Computed values

Calculations on an ordered monolayer of the alcohol C18H38O (R-OH → RO* + H*, R = octadecyl, H* on a surface anion) on pristine (110) surface of rutile TiO<sub>2</sub> with optB88-vdW on rev-vdW-DF2 geometries (remark: not checked against measurements; sensitive to the slab's thickness; a small difference, which magnifies errors; at one density or more, not every molecule is bonded to the surface; at one density or more, protons moved, so the layer isn't quite the equation's product) yield a reaction energy per added molecule (on going from 3.49 to 5.23 per nm², negative if favourable) of -2.2 eV.
With r2SCAN+rVV10 on rev-vdW-DF2 geometries, we obtain for an ordered monolayer of the phosphonic acid C2H7O3P (R-PO(OH)2 → RPO3H* + ½ H2, R = ethyl) on clean Ir(111) single-crystal surface (remark: not checked against measurements; a thicker slab probably binds a little more strongly; a small difference, which magnifies errors) a reaction energy per added molecule (on going from 3.93 to 4.49 per nm², negative if favourable) of -1.2 eV and a reaction energy per added molecule (on going from 4.49 to 5.24 per nm², negative if favourable) of -1.7 eV.